{"formula": "Hf3WAl8", "sg": "Cm", "case": "neutral missing hafnium atom (VHf) (next to 12 Al and 4 Hf), 36-atom cell", "xc": "r²SCAN+SOC", "density of states N(E) averaged over approximately E_F ± 0.4 eV [states/eV per atom]": 0.460}
{"formula": "A15 Mo3Sn", "sg": "Pm-3n", "case": "tantalum substituting for tin (TaSn), 1 in 8", "xc": "HSE06", "density of states N(E) averaged over approximately E_F ± 0.4 eV [states/eV per atom]": 0.473}
{"formula": "HfZr3Se6Te2", "sg": "P3m1", "case": "neutral missing selenium atom (VSe) (site 2 of 6), 36-atom cell", "xc": "rVV10", "density of states N(E) averaged over approximately E_F ± 0.4 eV [states/eV per atom]": 0.384}
{"formula": "Nb9Mo7", "sg": "Pm-3m", "case": "tungsten substituting for niobium (WNb) (next to 8 Nb), 1 in 18", "xc": "r2SCAN", "density of states N(E) averaged over approximately E_F ± 0.4 eV [states/eV per atom]": 0.687}
{"formula": "Y3Co7Ni2", "sg": "C2/m", "case": "neutral yttrium-on-nickel antisite (YNi), 36-atom cell", "xc": "EV93", "density of states N(E) averaged over approximately E_F ± 0.4 eV [states/eV per atom]": 1.062, "spin polarization near E_F [%]": -55.53, "total magnetization of the cell [Bohr magnetons]": 23.3, "largest atomic spin magnetic moment [Bohr magnetons]": 1.414}
{"formula": "LaYGa2Al2", "sg": "P-3m1", "case": "neutral missing lanthanum atom (VLa), 24-atom cell", "xc": "OFR2", "density of states N(E) averaged over approximately E_F ± 0.4 eV [states/eV per atom]": 0.574}
{"formula": "Ti4MoAl3", "sg": "P4/mmm", "case": "neutral missing titanium atom (VTi), 32-atom cell", "xc": "HSE06", "density of states N(E) averaged over approximately E_F ± 0.4 eV [states/eV per atom]": 0.430}
{"formula": "WRh3", "sg": "P63/mmc", "case": "iridium substituting for rhodium (IrRh), 1 in 18", "xc": "r²SCAN-L", "remark": "doubtful: the average over energy may be far from the value at the Fermi level itself, and can even change the other way", "density of states N(E) averaged over approximately E_F ± 0.4 eV [states/eV per atom]": 0.719}